First-principles data

gaseous ReI4 by PBE0-D3(BJ) (remark: a ground state's spin is unsure) → Re-I bond distance, center to ligand 2.559 Å, IAO partial charge of the central Re atom 0.67 e, QTAIM charge on the central Re 0.96 e
gaseous ReI4⁺, triplet, cation of: rhenium tetraiodide by ωB97X-D3(BJ) → distance from central Re to ligand I 2.467 Å, smallest I–Re–I bond angle 109 deg, maximum I–Re–I valence angle 110 deg